Computed values

Calculations on a neutral nitrogen vacancy (V_N) (site 1 of 8) in ScInAl6N8 (space group P3m1, no. 156) (periodic cell with 64 atoms) with PBEsol yield a computed largest energy gap near the Fermi level of 1.468 eV and a computed energy of the lowest unoccupied state relative to the highest occupied state of 0.000 eV.
With HSE06, we obtain for a neutral P vacancy (next to 2 Al and 2 Ga) in Ga3AlP2Sb2 (space group Amm2) (32-atom cell) a computed largest energy gap near the Fermi level of 0.207 eV and a computed energy of the lowest unoccupied state relative to the highest occupied state of 0.000 eV.